HISS gives strontium at the hafnium position in baddeleyite-type HfO2 (net spin 2 μB at charge +2 and 1 μB at charge +1, in a metastable form at charge +2) (remark: such values missed their lab check) an effective vibrational quantum ħΩ at charge +2 along the generalized coordinate Q between charge states +2 and +1 of 26 meV, a ΔE_rel at q = +1, initial geometry q = +2 of 1.51 eV, a Huang–Rhys factor on the q = +1 potential energy surface, starting from the q = +2 structure of 47, an effective vibrational quantum ħΩ at charge +1 along the generalized coordinate Q between charge states +2 and +1 of 28 meV and a full width at half maximum of the emission band at 0 K for electron capture at charge +2 of 0.56 eV.

r2SCAN gives S on O's site in InGaZnO4 (space group P2/m) (with its cations ordered, on the O site with 1 Ga + 3 In neighbours at a mean 2.15 Å, net spin 1 μB at charge +5 and 0 μB at charge +4, in a metastable form at charge +4) (remark: it has rearranged away from the named sites; one charge is never the lowest (negative U); an unsure charge correction; one charge would lose its carrier to a band; such values missed their lab check) an effective vibrational quantum ħΩ at charge +5 along the generalized coordinate Q between charge states +5 and +4 of 29 meV, a ΔE_rel at q = +4, initial geometry q = +5 of 1.33 eV, a Huang–Rhys factor on the q = +4 potential energy surface, starting from the q = +5 structure of 33, an effective vibrational quantum ħΩ at charge +4 along the generalized coordinate Q between charge states +5 and +4 of 37 meV and a full width at half maximum of the emission band at 0 K for electron capture at charge +5 of 0.58 eV.

HSE06 gives the hydrogen-calcium pair (H(i)–Ca(Ga)) in GaN (net spin 1 μB at charge +1 and 0 μB at charge 0) (remark: such values missed their lab check) an effective vibrational quantum ħΩ at charge +1 along the generalized coordinate Q between charge states +1 and 0 of 30 meV, a ΔE_rel at q = 0, initial geometry q = +1 of 0.63 eV, a Huang–Rhys factor on the q = 0 potential energy surface, starting from the q = +1 structure of 16, an effective vibrational quantum ħΩ at charge 0 along the generalized coordinate Q between charge states +1 and 0 of 35 meV and a full width at half maximum of the emission band at 0 K for electron capture at charge +1 of 0.41 eV.

r2SCAN gives the vacancy-germanium pair (Vac(N)–Ge(Si)) in β-N4Si3 (space group #176) (on the N site with 3 Si neighbours at a mean 1.73 Å, net spin 0 μB at charge +3 and 1 μB at charge +2) (remark: one charge is never the lowest (negative U); one vibration describes it poorly; one charge would lose its carrier to a band; such values missed their lab check) an effective vibrational quantum ħΩ at charge +3 along the generalized coordinate Q between charge states +3 and +2 of 16 meV, a Huang–Rhys factor on the q = +2 potential energy surface, starting from the q = +3 structure of 88, an effective vibrational quantum ħΩ at charge +2 along the generalized coordinate Q between charge states +3 and +2 of 24 meV and a full width at half maximum of the emission band at 0 K for electron capture at charge +3 of 0.51 eV.